Calculated properties

At the PBEsol level, cadmium germanium nitride in R$\bar{3}$m, #166 shows a min. optical phonon freq. at Γ (imag. as negative) of 78.23 cm⁻¹.